{"formula": "α-quartz SiO₂(0001) with a silanol number of 9.7 OH/nm² (all geminal)", "case": "etch step (*O)2SiF(OH) + HF(g) → (*O)2SiF2 + H2O(g) (HF replacing OH), simulation box with 1.44 nm² in-plane area", "xc": "rev-vdW-DF2//r²SCAN+rVV10", "remark": "r2SCAN+rVV10 missed its lab check on barriers", "ΔE‡ relative to the adsorbed reactants [eV]": 0.99, "transition-state energy relative to the separated reactants [eV]": 0.45, "ΔE‡_rev (adsorbed products → TS) [eV]": 0.58}
{"formula": "aqueous cleavage of the Si-N bond of Si(NH2)2F-NHSiH3 (a cluster model of silicon nitride) by NH2OH (by its O)", "case": "with 3 extra explicit water molecules and 1 M etchant, via an associative route", "xc": "ωB97M-V/SMD//B3LYP-D4", "remark": "this method missed its lab check", "reactant-complex free energy at 25 °C, referenced to the free reactants [kJ/mol]": 23.1, "Gibbs energy of activation Δ‡G for TS1 measured from the isolated reactants (formation of the Si-O bond, 25 °C) [kJ/mol]": 41.8, "ΔG for forming the first intermediate, an adduct, from the separate reactants at 25 °C [kJ/mol]": 32.0, "Gibbs free energy of the second transition state (H transfer) relative to the separated reactants at 25 °C [kJ/mol]": 35.3, "Gibbs free energy change from the separated reactants to the second intermediate, an adduct, at 25 °C [kJ/mol]": 33.7, "relative free energy ΔG of the adduct INT3 at 25 °C with the separated reactants as reference [kJ/mol]": -22.1}
{"formula": "initially bare Si0.5Ge0.5(100), with buckled dimers (p(2×2)), after adsorbing 13.1 Br per nm²", "case": "1.23 nm² cell", "xc": "r²SCAN+rVV10", "remark": "a rebuilt layer, which a real surface needn't reach; from a provisional projection; one random arrangement of the alloy", "mean ICOHP for Br-Si pairs where the added Br binds to 1 Si [eV]": -6.38, "⟨ICOBI⟩(Br–Si), added Br, CN_Si = 1": 0.92}
{"formula": "a free-standing (111) film of 8 cation layers cut from polar orthorhombic (Pca21) ZrO2", "case": "polar axis c, with 1 × (OH⁻ added on the positive face and H⁺ added on the negative face) per 46 Å² cell", "xc": "r²SCAN+rVV10", "remark": "not checked against measurements", "surface formation energy (mean of both faces, relative to the crystal and free H2O at 0 K) [J/m2]": 1.17, "total energy referenced to the bulk monoclinic (P21/c) crystal and isolated H₂O molecules at T = 0 K [meV per cation]": 243.1, "bulk energy of the parent phase with respect to monoclinic P21/c bulk [meV per cation]": 34.8, "ΔE per surface charge pair added by H₂O uptake, vs. the bare slab (negative if favorable) [eV]": -2.934}
{"formula": "gaseous InEt2Cl⁻", "case": "doublet, anion of: chlorodiethylindium", "xc": "ωB97X-D3(BJ)", "vibrational zero-point energy [eV]": 3.506}
{"formula": "(0001)-oriented wurtzite AlN between short-circuited oxygen-terminated IrO₂(101) electrodes", "case": "8 cation planes thick, rutile IrO2 strained to fit the film, single domain, at the interface that the polarization points away from", "xc": "r²SCAN+rVV10", "remark": "not checked against measurements; an electrode reconstructed; an interface reacted", "film–electrode spacing, measured from the outermost cations to the first electrode plane [angstrom]": 1.16, "electrode rumpling (first atomic layer) [angstrom]": 2.11, "area-normalized Bader charge of the adjacent half-electrode [e/nm²]": -4.81, "average atoms-in-molecules (AIM) charge q(N) of the film's outermost nitrogen [e]": -1.49, "max. height of film N above the film's terminating cation layer [angstrom]": 2.01}
{"formula": "single gas-phase pair of neutral B and O atoms", "case": "energetically lowest electronic state obtained", "xc": "scalar-relativistic r²SCAN", "highest occupied one-electron energy level at an internuclear separation of 0.05 Å [eV]": -4.20, "highest occupied one-electron energy level at an internuclear separation of 0.07 Å [eV]": -4.87, "highest occupied one-electron energy level at an internuclear separation of 0.1 Å [eV]": -5.15, "highest occupied one-electron energy level at an internuclear separation of 0.125 Å [eV]": -4.84, "highest occupied one-electron energy level at an internuclear separation of 0.15 Å [eV]": -4.20, "highest occupied one-electron energy level at an internuclear separation of 0.2 Å [eV]": -3.47}
{"formula": "tetragonal HfO₂ in P42/nmc with Y at 6.25% and Sc at 6.25% of the cation sites and O vacancies at 3.12% of the O sites for charge neutrality", "case": "0 GPa, Hf₂₈Y₂Sc₂O₆₂ quasirandom supercell, single configuration", "xc": "r²SCAN+rVV10", "remark": "not checked against measurements; the tetragonal cell is distorted, and is tetragonal only on average", "min(apc, bpc, cpc) [angstrom]": 5.091, "middle pseudocubic lattice parameter [angstrom]": 5.093, "length of the longest pseudocubic cell edge [angstrom]": 5.121}
{"formula": "wurtzite ZnO", "sg": "P63mc", "case": "Cu on Zn's site next to N on O's site, charge +2, spin 1, about Cs symmetry, nucleus: Zn with 3 O at 1.95 Å and 1 N at 2.13 Å, 2.13 Å from the atom with the most spin", "xc": "HSE06", "remark": "the isotropic part lacks core polarization", "isotropic hyperfine coupling constant of ⁶⁷Zn [MHz]": 3.99, "Zn-67 anisotropic HFCC A_dip (A∥ = A_iso + 2A_dip) [MHz]": 1.13}
{"formula": "intrinsic-type stacking fault lying on (111) in substitutionally disordered ZB-Cd₀.₅Hg₀.₅Te", "case": "solute atoms not allowed to segregate", "xc": "HSE06 on r²SCAN geometries", "remark": "the same calculation in r2SCAN missed its lab check", "fault energy γ [mJ/m²]": 15.6}
{"formula": "NH₂/H-terminated Si(100)-(2×1) (one of each per dimer, all NH₂ on the same side of the dimer row)", "case": "reacted H2O2 (split into H2O (with no bond to the surface) and O (on Si)), surface coverage 0.85 nm⁻²", "xc": "r²SCAN on r²SCAN+rVV10 geometries", "remark": "other products may be lower", "ΔVL on adsorption with respect to the adsorbate-free substrate [eV]": 0.46}
{"formula": "Ga1 In1 O4 Zn1", "sg": "P2/m, No. 10", "case": "(Hf(In) + V(In)) complex, Ga and Zn ordered in rows, charge -1, spin 1/2, on the In site with 6 O at a mean 2.19 Å and the In site with 6 O at a mean 2.19 Å, about C1 symmetry, nucleus: In with 6 O at 2.14 to 2.22 Å, 5.07 Å from the atom with the most spin", "xc": "HSE06", "remark": "the sign means little, as η is near 1", "quadrupolar coupling constant CQ of ¹¹⁵In [MHz]": 157, "electric field gradient asymmetry parameter": 0.94}
{"formula": "β-Si₃N₄(0001) with surface densities of 6.0 nm⁻² for NH₂ and 6.0 nm⁻² for NH", "case": "band of the antisymmetric Si-N stretch of NH bonded to two Si (one mode per cell) at the reacting site after the step N-H* + Si(nPr)Cl3 → N-Si(nPr)Cl2* + HCl, computational cell 1.5 nm² in area", "xc": "PBEsol", "remark": "not checked against measurements; the product may have lower forms; rough, from few k-points", "IIR per cell (in-plane, x + y) [km/mol]": 71}
{"formula": "the reaction CH3NC(CH2)N* → CH2NC(CH2)N* + H* on Si-terminated NiSi2(111)", "xc": "harmonic transition-state theory on RPBE//rev-vdW-DF2", "lg(k_fwd/s⁻¹) at 200 °C": 1.6, "lg(k_fwd/s⁻¹) at 300 °C": 3.6, "lg(k_fwd/s⁻¹) at 400 °C": 5.0, "common logarithm of the rate constant of the back reaction in s⁻¹ per site, at 300 °C and unit coverages": 7.7}
{"formula": "antipolar orthorhombic (Pbca) HfO2 with Zr on 75% of the cation sites, with the dopants filling adjacent cation planes in turn, normal to the polar phase's a axis", "case": "Zr₂₄Hf₈O₆₄ supercell, zero stress", "xc": "r²SCAN+rVV10", "unit-cell volume per cation site [Å³]": 33.45}
{"formula": "the reaction CH2CHCH* → C2H2* + CH2* on Ni-terminated δ-Ni2Si(100) (axes b < a < c)", "xc": "RPBE//rev-vdW-DF2", "remark": "the surface itself rearranges", "transition-state energy relative to the adsorbed reactant [eV]": 1.30}
{"formula": "monolayer InSe on a polar monolayer of α-In2Se3-type Al2Te3", "case": "1×1 on 1×1 cells, the polar layer strained to fit", "xc": "r²SCAN+rVV10", "remark": "not checked against measurements", "biaxial strain of the α-In2Se3-type Al2Te3 layer [%]": -1.95, "magnitude of the electrostatic potential step across a lone α-In2Se3-type Al2Te3 layer on this lattice [V]": 1.472, "equibiaxial strain in the InSe layer [%]": 0.00}
{"formula": "Er-doped monoclinic HfO₂ (P21/c) with Er on 12.5% of cation sites and charge-compensating vacancies on 3.12% of O sites", "case": "0 GPa, Hf₂₈Er₄O₆₂ quasirandom supercell, single configuration", "xc": "HSE06 on r²SCAN+rVV10 geometries", "remark": "not checked against measurements; 4f levels left out", "offset of the highest occupied level from that of the polar Pca2_1 phase, aligned at the anions [eV]": -0.02, "CBO with respect to the polar Pca21 phase, aligned at the anions [eV]": -0.16}
{"formula": "monoclinic HfO₂", "sg": "P2₁/c, No. 14", "case": "(N(O) + V(O)) complex, lowest-energy structure taken separately for each charge", "xc": "DD-r²SCAN", "remark": "not checked against measurements", "defect relaxation volume for q = 0 [Å³]": 0.7}
{"formula": "single gas-phase pair of neutral Al and Mo atoms", "case": "lowest-energy state found, classical scattering from the repulsive branch, as a function of c.m. collision energy", "xc": "scalar-relativistic MP2", "remark": "not checked against measurements; less sure, as one determinant describes the pair poorly", "momentum-transfer cross section at 300 eV [Å²]": 2.19, "momentum-transfer cross section at 1000 eV [Å²]": 1.05, "momentum-transfer cross section at 3000 eV [Å²]": 0.501}
{"formula": "the reaction SiH4* + Br* → SiH3* + HBr* on Si-terminated TaSi2(10-12)", "xc": "harmonic transition-state theory on r²SCAN+rVV10//rev-vdW-DF2", "remark": "the same calculation in rev-vdW-DF2 missed its lab check on barriers; only an estimate, as no saddle converged", "common logarithm of the rate constant of the forward reaction in s⁻¹ per site, at 200 °C and unit coverages": -4.5, "common logarithm of the rate constant of the forward reaction in s⁻¹ per site, at 300 °C and unit coverages": -1.3, "common logarithm of the rate constant of the forward reaction in s⁻¹ per site, at 400 °C and unit coverages": 1.0, "common logarithm of the rate constant of the back reaction in s⁻¹ per site, at 300 °C and unit coverages": 8.1}
{"formula": "OSG (SiCOH) with two methyl groups per three Si atoms (modeled as Si₂₇C₁₈O₄₅H₅₄)", "case": "one H2O molecule", "xc": "PBE0-D3(BJ) on r²SCAN+rVV10 geometries", "remark": "not checked against measurements; the glass is a bond-switching model; in some cells a lower path may be missing, or the top is approximate, as no saddle converged", "median activation energy of permeability for 5 model cells (peak of the lowest-barrier path across the glass, gas-phase reference) [eV]": -0.07, "activation energy for diffusion, from the most stable site to the top of the easiest path through the glass (median of 5 cells) [eV]": 0.33}
{"formula": "*RuO₃(OH) → *RuO₄ + *H over Ru(101̄5)", "xc": "harmonic transition-state theory on r²SCAN+rVV10//rev-vdW-DF2", "remark": "the same calculation in rev-vdW-DF2 missed its lab check on barriers", "lg(k_fwd/s⁻¹) at 200 °C": 3.3, "lg(k_fwd/s⁻¹) at 300 °C": 5.0, "lg(k_fwd/s⁻¹) at 400 °C": 6.2, "common logarithm of the rate constant of the back reaction in s⁻¹ per site, at 300 °C and unit coverages": 2.9}
{"formula": "C14 ScRu₂", "xc": "r²SCAN", "lattice parameter along the a axis [angstrom]": 5.0948, "c lattice constant [angstrom]": 8.611, "observed": "a = 5.195, c = 8.525 Å (MgZn2 type (C14))"}